Calculated properties

[N12] orthorhombic IrCo6Ni5 (No. 65), neutral Ni-on-Co antisite defect (NiCo) (next to 4 Co, 2 Ir and 6 Ni), 36-atom cell: DOS within ~0.4 eV of EF = 1.310 states/eV per atom, spin polarization near the Fermi level = -53.26 %, total spin magnetic moment of the cell = 38.77 μ_B, largest on-site spin moment = 1.627 μ_B
[HSE12s] (001)-oriented monoclinic IrSiTe surface (No. 14), 14.5 Å film (remark: doubtful: it includes the strain energy of another functional's geometry): surface energy σ = 1.25 J/m²
[DFT-PBEsol] Sr2Ni3, (110)-cut slab, about 9 Å thick, with Ca for the outermost Sr: DOS within ~0.2 eV of EF = 0.972 states/eV per atom
[DFT-r2SCAN] triclinic Cs2SbSnH (No. 2): cell length a = 4.572 Å, unit cell dimension b = 7.470 Å, cell length c = 11.71 Å
[DFT-HSE06] (110)-oriented cubic ScAuCuGa surface (No. 216), 11.2 Å film: workfunction = 4.05 eV
[DFT (LDA)] monoclinic Ta3NbN4O4 (No. 5): computed energy band gap = 1.30 eV
[DFT-r2SCAN] cubic Ti2MoPd (No. 225), neutral Pd vacancy (VPd), 32-atom cell: DOS within ~0.4 eV of EF = 0.590 states/eV per atom
[r²SCAN+SOC] orthorhombic MgRh2Si (No. 63), neutral Si vacancy (VSi), 24-atom cell, from the pure elements: energy of formation = 3.40 eV
[DFT-PBEsol] orthorhombic K3NbSe2Te2 (No. 42), neutral Nb vacancy (VNb), 32-atom cell: computed energy separation between the highest filled and lowest empty states = 0.208 eV
[TM] (001)-oriented monoclinic Au5Zn2Al2 surface (No. 12), 10.4 Å film: workfunction = 4.50 eV
[r²SCAN+SOC] tetragonal La2Ir3PtSn4 (No. 115), neutral La vacancy (VLa), 30-atom cell: DOS within ~0.4 eV of EF = 0.625 states/eV per atom
[PET-MAD-S 1.6 (machine-learned potential)] tetragonal IrRhGe4 (No. 141): softest optical mode frequency at q = 0 (negative if unstable) = 71.43 cm-1
[DFT (LDA)] orthorhombic GeSi7 (No. 31), neutral Si-on-Ge antisite defect (SiGe), 32-atom cell, Si-rich (remark: doubtful: it includes the strain energy of another functional's geometry): energy of formation = 0.08 eV
[DFT-PBEsol] (100)-oriented tetragonal Ag2CuInS4 surface (No. 82), 5.6 Å film: computed Eg (direct) = 1.085 eV
[DFT-PBEsol] (100)-oriented tetragonal Ti2TaNbN4 surface (No. 139), 6.5 Å film: surface energy σ = 1.54 J/m²
[DFT-PBEsol] rhombohedral TiSn3S7Se (No. 160), Bi on the Sn site (BiSn), 1 in 6: energy of substitution = 0.91 eV